C$_{12}$H$_{14}$ClN$_{3}$ in P-1 / r2SCAN+rVV10 / nearest-neighbour bond length d(C–H) 1.08 angstrom / closest N–N contact distance 1.29 angstrom / nearest-neighbour bond length d(C–N) 1.33 angstrom / closest C–C contact distance 1.38 angstrom / nearest-neighbour bond length d(C–Cl) 1.74 angstrom
V$_{5}$Cr$_{4}$Co in P4/mmm / r2SCAN / nearest-neighbour bond length d(V–Cr) 2.51 angstrom / nearest-neighbour bond length d(V–Co) 2.52 angstrom
FeTiAsO$_{6}$ in P-31c / r2SCAN+U / nearest-neighbour bond length d(As–O) 1.83 angstrom / nearest-neighbour bond length d(Ti–O) 1.95 angstrom / nearest-neighbour bond length d(Fe–O) 2.07 angstrom
ReIn$_{2}$H$_{5}$ in I4mm / r2SCAN+rVV10 / nearest-neighbour bond length d(Re–H) 1.67 angstrom / nearest-neighbour bond length d(In–H) 2.51 angstrom
Ca$_{2}$Pt$_{4}$ZnSb$_{3}$ in P-4m2 / r2SCAN / nearest-neighbour bond length d(Pt–Sb) 2.57 angstrom / nearest-neighbour bond length d(Pt–Zn) 2.61 angstrom / nearest-neighbour bond length d(Ca–Sb) 3.41 angstrom
Sr$_{3}$Cu$_{2}$ in R-3 / r2SCAN / closest Cu–Cu contact distance 2.45 angstrom / nearest-neighbour bond length d(Sr–Cu) 3.19 angstrom
K$_{2}$GaAlF$_{6}$ in R-3 / r2SCAN / nearest-neighbour bond length d(Al–F) 1.82 angstrom / nearest-neighbour bond length d(Ga–F) 2.50 angstrom / nearest-neighbour bond length d(K–F) 2.68 angstrom
Y$_{2}$IrPdAl$_{4}$ in Amm2 / r2SCAN / nearest-neighbour bond length d(Ir–Al) 2.54 angstrom / nearest-neighbour bond length d(Pd–Al) 2.55 angstrom / nearest-neighbour bond length d(Y–Ir) 2.88 angstrom / nearest-neighbour bond length d(Y–Pd) 2.88 angstrom
Sr$_{3}$CaAu$_{6}$Sn$_{4}$ in R-3m / r2SCAN / nearest-neighbour bond length d(Au–Sn) 2.83 angstrom / nearest-neighbour bond length d(Ca–Au) 3.05 angstrom / nearest-neighbour bond length d(Sr–Au) 3.10 angstrom
CaY$_{4}$Cu$_{5}$ in P4/mmm / r2SCAN / nearest-neighbour bond length d(Y–Cu) 2.92 angstrom / nearest-neighbour bond length d(Ca–Cu) 3.14 angstrom
KNa2Tl3Br6 in C2/m / r2SCAN+rVV10 / nearest-neighbour bond length d(Na–Br) 2.95 angstrom / nearest-neighbour bond length d(K–Br) 3.16 angstrom / nearest-neighbour bond length d(Tl–Br) 3.18 angstrom
VP$_{2}$O$_{7}$ in P-1 / r2SCAN+U / nearest-neighbour bond length d(P–O) 1.50 angstrom / nearest-neighbour bond length d(V–O) 1.84 angstrom
Na2CoV2O4F6·2H2O in P21/c / r2SCAN+U / nearest-neighbour bond length d(O–H) 0.98 angstrom / nearest-neighbour bond length d(V–O) 1.63 angstrom / nearest-neighbour bond length d(H–F) 1.82 angstrom / nearest-neighbour bond length d(V–F) 1.85 angstrom / nearest-neighbour bond length d(Co–O) 2.03 angstrom / nearest-neighbour bond length d(Na–F) 2.23 angstrom
PaNp2S3 in C2/m / r2SCAN / nearest-neighbour bond length d(Pa–S) 2.77 angstrom / nearest-neighbour bond length d(Np–S) 2.79 angstrom
Sc$_{4}$HfAl$_{3}$ in P4/mmm / r2SCAN / nearest-neighbour bond length d(Sc–Al) 2.93 angstrom / nearest-neighbour bond length d(Sc–Hf) 3.14 angstrom
Co$_{2}$PdPt$_{8}$ in C2/m / r2SCAN / nearest-neighbour bond length d(Co–Pt) 2.64 angstrom / closest Pt–Pt contact distance 2.68 angstrom / nearest-neighbour bond length d(Pd–Pt) 2.76 angstrom